Calculated properties

reduced-density amorphous InGaZnO₄ (ρ = 5.53 g cm⁻³), O atom (bonded to 4 In; 3.62 Å from the defect) at an O vacancy holding one H (charge +1; as H on metal; the missing O was bonded to 1 In and 2 Zn; nearest metals Zn at 1.5 Å, Zn at 1.6 Å, In at 2.5 Å, Ga at 2.9 Å and Zn at 3.4 Å) by r2SCAN (remark: such values missed their lab check; a learned potential made the glass) => oxygen-17 quadrupolar coupling C_Q 3.18 MHz, asymmetry parameter η of the electric field gradient tensor 0.36